First-principles data

YZrRhIr (P4mm) | r²SCAN | width of hyperbolic range 0.00 eV | mean interband ε2 from 800 to 2500 nm 28
Cs3LiTi7O16 (P1) | HSE | calculated band gap 4.6 eV
HfFe4Rh (F-43m) | r²SCAN | site moments (Hf) -0.40 μB | site moments (Fe) 2.70 μB | site moments (Rh) 0.92 μB
La2Ni2Al (Immm) | r²SCAN | nearest neighbours (Ni–Al) 2.57 Å | nearest neighbours (La–Ni) 2.95 Å
La2MnNbN5 (Cmc21) | HSE | calculated band gap 0.0 eV
Nb4GaAl (P4/mcc) | r²SCAN | resistivity times mean free path along worst axis 17.8 ×10⁻¹⁶ Ω m²
In15Bi (P-6m2) | r²SCAN | unscreened plasma energy of free electrons 7.04 eV | least unscreened plasma energy over polarisations 6.88 eV | lowest plasmon 11.06 eV | plasmonic quality −ε1/ε2 at 633 nm 2.9 | sunlight absorbed by an opaque piece 9 % | daylight through a 10 nm film 14 %
Ti2TaCu (P4/mmm) | r²SCAN | mean Bader basin volume (Ti) 11.6 Å³ | mean Bader basin volume (Ta) 23.0 Å³ | mean Bader basin volume (Cu) 18.0 Å³